| Formula | Space group | Method | Remark | Result |
|---|---|---|---|---|
| Cu3Fe2(SeO3)6 | P2_1/c | r²SCAN+U | - | average Cu Bader charge 1.30 e; average Fe Bader charge 1.99 e; average Se Bader charge 2.10 e; average O Bader charge -1.14 e |
| C3H5N5O6 | P-1 | r²SCAN+rVV10 | - | ∂Eg/∂p -60.3 meV/GPa; calculated band gap volume deformation potential 1.24 eV; calculated logarithmic volume derivative of the minimum direct bandgap 1.11 eV; bulk modulus 20.5 GPa |
| henmilite Ca2Cu[B(OH)4]2(OH)4 | P-1 | DFT-r2SCAN | - | m*_DOS (electrons) 4.8 m_0; effective density of states at the conduction band edge at 300 K 2.6e+20 cm⁻³; ΔE to next CB (same spin) 0.02 eV; energy separation to the opposite-spin conduction band minimum 2.18 eV; effective mass of holes 8.7 m_0; mdh* 5.5 m_0 |
| AgF3 (silver trifluoride) | Im-3 | DFT-r2SCAN | - | bulk modulus B0 19 GPa |
| alpha-cristobalite SiO2 | P41212 | DFT-r2SCAN | - | m*_DOS (electrons) 0.54 m_0; effective density of states at the conduction band edge at 300 K 9.9e+18 cm⁻³; spacing of the two lowest CBs 2.96 eV; effective mass of holes 2.5 m_0; mdh* 2.2 m_0; effective valence band density of states (300 K) 8.3e+19 cm⁻³ |
| Sr2ZnSbP | Cmc2_1 | r²SCAN+rVV10 shifted to the HSE06 gap | - | calculated energy difference ΔE (absorption onset minus band gap) 1.29 eV; lowest photon energy with direct absorption coefficient α_dir ≥ 10 μm⁻¹ 2.21 eV; optical absorption coefficient for vertical transitions at a wavelength of 589 nm 6.9 per μm; theoretical maximum power conversion efficiency of a 0.5 μm thick solar cell from direct absorption 6.4 % |
| Rb2KTlF6 | C2/m | DFT-r2SCAN | - | electron effective mass along the b axis 0.88 m_0; electron effective mass me* at 17° from a 0.90 m_0; me* at 17° from the ab-plane normal 0.91 m_0 |
| Mg5InAl | P4/mmm | DFT-r2SCAN | - | density of states at the Fermi level 0.32 per eV per atom |
| Li3Y2PuTe6 | C2/m | r²SCAN+rVV10 | - | ΔE to next VB (same spin) 0.07 eV |
| ordered Cs1.5K0.5MoS4 | P-3m1 | r²SCAN+rVV10 | - | m*_DOS (electrons) 4.0 m_0; effective density of states at the conduction band edge at 300 K 2e+20 cm⁻³; spacing of the two lowest CBs 0.09 eV; effective mass of holes 2.5 m_0; mdh* 5.7 m_0; effective valence band density of states (300 K) 3.4e+20 cm⁻³ |
| Na4P2S6 | C2/m | DFT-r2SCAN | - | B/G 1.66; vl 4.49 km s⁻¹; transverse sound velocity 2.59 km s⁻¹; average sound velocity 2.88 km s⁻¹; ΘD 303 K; minimum lattice thermal conductivity κ_min 0.67 W/(m·K) |
| LaAg5Al7 | Imm2 | DFT-r2SCAN | metallic, and in good metals electrons carry most of the heat | B/G 1.77; vl 5.27 km s⁻¹; transverse sound velocity 2.99 km s⁻¹; average sound velocity 3.33 km s⁻¹; ΘD 378 K; minimum lattice thermal conductivity κ_min 0.91 W/(m·K) |
| NbV3Sn2C2 | P3m1 | DFT-r2SCAN | - | electric field gradient Vzz at Nb 2.96 ×10²¹ V/m²; asymmetry parameter η of the Nb EFG tensor 0.00; magnitude of the Nb quadrupole coupling constant 22.9 MHz; Nb NQR frequency ν_NQR (highest line) 3.82 MHz |
| La5Ge3P | P6_3/mcm | DFT-r2SCAN | - | interband part of Im ε(ω) at a photon energy of 0.5 eV 21; interband part of Im ε(ω) at a photon energy of 0.75 eV 25; interband part of Im ε(ω) at a photon energy of 1 eV 27; interband part of Im ε(ω) at a photon energy of 1.25 eV 21; interband part of Im ε(ω) at a photon energy of 1.5 eV 14; interband part of Im ε(ω) at a photon energy of 2 eV 15 |
| MnSc3Se6 | R-3 | DFT-r2SCAN | - | E_form -1.56 eV/atom |
| TlLaCdBr6 | P-31c | r²SCAN+rVV10 | - | mean Bader atomic volume of thallium 32.9 Å^3; mean Bader atomic volume of lanthanum 21.9 Å^3; mean Bader atomic volume of cadmium 17.1 Å^3; mean Bader atomic volume of bromine 41.0 Å^3 |
| InNbCl6 | C2/m | r²SCAN+rVV10 | - | average electron effective mass 2.70 m_0 |
| Li3CdSi | Cmcm | DFT-r2SCAN | - | dip position in the reflection spectrum 680 nm; reflectance R(λ_dip) 27 % |
| C4H4CuN3O3 | Pnma | r²SCAN+rVV10 | - | hole effective mass along [100] 3.3 m_0; mh* (∥ b) 16 m_0; mh* along c 19 m_0 |
| LiNiPaS3 | P2_1/m | r²SCAN shifted to the HSE06 gap | - | n(589 nm) at 4° from c 3.21; refractive index at 589 nm nearly normal to the bc plane 2.70; refractive index along the b axis at 589 nm 3.10 |
| Cs2NpSnS4 | P2/m | r²SCAN+rVV10 | - | hull distance 48 meV/atom; cohesive energy 4.21 eV/atom; D_calc 5.20 g/cc; formation enthalpy with spin-orbit coupling -1.419 eV/atom |
| K3TaBr8 | P6_3mc | r²SCAN+rVV10 | - | magnitude of the Ta quadrupole coupling constant 62.8 MHz; Ta NQR frequency ν_NQR (highest line) 13.4 MHz |
| BaAgScTe2Se | Cmcm | r²SCAN+rVV10 | - | elastic shear modulus 26.5 GPa; modulus of elasticity 67.1 GPa; Poisson ratio (ν) 0.26; D_calc 6.08 g/cc; bulk modulus 47.1 GPa; A^U 0.13 |
| Ho2S3 (holmium(III) sulfide) | Pnma | r²SCAN shifted to the HSE06 gap | - | refractive index at 589 nm for light polarized along a 2.91; refractive index along the b axis at 589 nm 2.89; refractive index along the c axis at 589 nm 3.01 |
| Ba5Au2Zn5 | C2/m | DFT-r2SCAN | - | unscreened plasma energy of the conduction electrons 2.84 eV; smallest principal Drude plasma energy ħω_p 2.43 eV; lowest plasmon energy ħω_pl 7.48 eV; plasmonic quality factor −ε1/ε2 at 633 nm 0.55; solar energy absorption of an opaque layer 37 %; luminous transmittance T_lum for a 10 nm thin film 40 % |
| CoTeBr | R3m | DFT-HSE06 | - | calculated minimum direct energy gap 2.56 eV; calculated band gap with SOC 1.32 eV; calculated minimum direct band gap with spin-orbit coupling 2.34 eV |
| LaYMo2Si2C | Cm | DFT-r2SCAN | - | La 5d PDOS at EF (states/eV/La atom) 0.22; La 4f PDOS at EF (states/eV/La atom) 0.033; Y 4d PDOS at EF (states/eV/Y atom) 0.19; Mo 4d PDOS at EF (states/eV/Mo atom) 0.44; Si 3p PDOS at EF (states/eV/Si atom) 0.052; C 2p PDOS at EF (states/eV/C atom) 0.038 |
| Ca2RhGa6 | C2/m | DFT-r2SCAN | - | hyperbolic bandwidth 0.00 eV; absorptive part ε2 of the interband dielectric function averaged from 800 to 2500 nm 43 |
| BeBr2 | Ibam | r²SCAN+rVV10 shifted to the HSE06 gap | - | lowest photon energy with direct absorption coefficient α_dir ≥ 1 μm⁻¹ 6.81 eV; calculated energy difference ΔE (absorption onset minus band gap) 0.26 eV; lowest photon energy with direct absorption coefficient α_dir ≥ 10 μm⁻¹ 7.22 eV; optical absorption coefficient for vertical transitions at a wavelength of 589 nm 0.00 per μm; theoretical maximum power conversion efficiency of a 0.5 μm thick solar cell from direct absorption 0.0 % |
| TlCa2PuBr8 | P2/m | r²SCAN+U | - | n(Tl 6s) per atom summed over filled states 2.0; DOS-weighted average of E − E_VBM over occupied Tl 6s states -3.33 eV; n(Tl 6p) per atom summed over filled states 0.8; n(Pu 6d) per atom summed over filled states 1.8; n(Pu 5f) per atom summed over filled states 5.2; DOS-weighted average of E − E_VBM over occupied Pu 5f states -0.94 eV |
| C12H14CdN4O6 | P-1 | r²SCAN+rVV10 | - | hull distance 175 meV/atom; cohesive energy 4.82 eV/atom; D_calc 1.99 g/cc |
| orthorhombic perovskite sodium uranate(V) | - | r²SCAN+U | - | average Na Bader charge 0.89 e; average U Bader charge 2.84 e; average O Bader charge -1.24 e |